DFT results

compound	symmetry	system	expt.	theory	surface energy [J/m2]
MgAg2SiS4	I-42m, #121	(001)-oriented surface	-	r2SCAN+rVV10	0.53
As2Se5	Fdd2, #43	(100)-oriented surface	-	r2SCAN+rVV10	0.32
La2OS2	P2_1/c, #14	(011)-oriented surface	-	r²SCAN	0.71
SrNb6O16	Amm2	(031) surface	-	r²SCAN	0.95
V3MoO6 (vanadium molybdenum oxide)	R3, #146	(11-20)-oriented surface	-	r²SCAN	1.60
Zr3GeO8	I-42m, #121	(001)-oriented surface	-	r2SCAN+rVV10	1.59
Cs2NaBiCl6 (cesium sodium bismuth chloride)	Fm-3m, #225	(210)-oriented surface	-	r2SCAN+rVV10	0.29
InAlSb2 (indium aluminum antimonide)	P-4m2, #115	(001)-oriented surface	-	r2SCAN+rVV10	0.78
Al	Fm-3m, #225	(311)-oriented surface	Al (Fm-3m): mean surface energy 1.14 J/m² (in ultra high vacuum or helium)	r²SCAN	1.12
SrPd2Au4	I4/mmm	(301) surface	-	r²SCAN	1.04
LaBa2SbO6	R-3, #148	(11-20)-oriented surface	-	r²SCAN	1.02
InGeO3	C2/m	(20-1) surface	-	r²SCAN	0.91